{"formula": "N2O* → N2* + O* on Rh(111) with 1.3 hfac ligands per nm² preadsorbed", "case": "1.57 nm² cell, hfac: hexafluoroacetylacetonate", "xc": "optB88-vdW//rev-vdW-DF2", "remark": "not checked against measurements", "surface reaction energy ΔE, each adsorbate in its own cell [eV]": -2.69}
{"formula": "the reaction Ru(C2H4)Cl3* → RuCl3* + C2H4* on Al/Ru-terminated RuAl(110)", "xc": "optB88-vdW//rev-vdW-DF2", "remark": "this method puts whole depositions too far uphill", "surface reaction energy ΔE, each adsorbate in its own cell [eV]": 0.22}
{"formula": "α-cristobalite SiO2(101) surface with 4.9 single silanol groups/nm²", "case": "reaction O-Zr(NEtMe)3* + H2O + H2O → O-Zr(NEtMe)2(OH)* + HNEtMe + H2O (co-reactant's ligand exchange; following O-H* + Zr(NEtMe)4 → O-Zr(NEtMe)3* + HNEtMe; the grafted Zr is bonded to one O and one OH of the surface), 1.63 nm² cell", "xc": "HSE06-D3(BJ)//r2SCAN+rVV10 with a ωB97M-V cluster correction", "remark": "not checked against measurements; other bonds change too", "reaction energy after byproduct desorption, relative to the separated reactants [eV]": -1.69, "net energy change for adsorption plus surface reaction, starting from separated reactants and excluding product desorption [eV]": -2.08, "desorption energy for both volatile products [eV]": 0.40}
{"formula": "reaction Al(N(CH3)2)2(Cp)* → Al(N(CH3)2)(Cp)* + N(CH3)2* on Al-terminated D023-ZrAl3(110)", "xc": "rev-vdW-DF2", "remark": "this method puts whole depositions too far uphill", "surface reaction energy ΔE, each adsorbate in its own cell [eV]": -0.58}
{"formula": "reaction CH3OH* → CH3O* + H* on Ru(10-15) precovered with 2.2 TMM per nm²", "case": "1.35 nm² cell, tmm: trimethylenemethane", "xc": "RPBE//rev-vdW-DF2", "remark": "not checked against measurements; the layer rearranges into a lower form than its reference; the layer has a lower arrangement that the search missed; the search may have missed a lower arrangement of the layer", "surface reaction energy ΔE, each adsorbate in its own cell [eV]": -0.78}
{"formula": "Pt(111) surface reaction Pt(cod)* → Pt* + cod*", "case": "cod: 1,5-cyclooctadiene", "xc": "RPBE//rev-vdW-DF2", "remark": "this method puts whole depositions too far uphill", "surface reaction energy ΔE, each adsorbate in its own cell [eV]": 1.89}
{"formula": "elementary step CNH2* → NH2* + C* on Ni2Al3(10-11) with Al termination", "xc": "rev-vdW-DF2", "remark": "not checked against measurements", "surface reaction energy ΔE, each adsorbate in its own cell [eV]": -1.54}
{"formula": "clean (111) surface of silicon in its 2×2 adatom reconstruction", "case": "reaction PH2C(CH3)3(g) → PH2* + C(CH3)3* (dissociative adsorption; PH2 goes to the Si rest atom and C(CH3)3 to the Si adatom) at an adatom and the nearest rest atom (bare Si and bare Si), 1.54 nm² cell", "xc": "RPBE//r2SCAN+rVV10", "remark": "not checked against measurements", "reaction energy relative to the separated reactants [eV]": -1.55}
{"formula": "reaction CoCp(CO)2* → CoCp(CO)* + CO* on Co/Si-terminated CoSi2(110)", "xc": "RPBE//rev-vdW-DF2", "remark": "this method puts whole depositions too far uphill", "surface reaction energy ΔE, each adsorbate in its own cell [eV]": -1.46}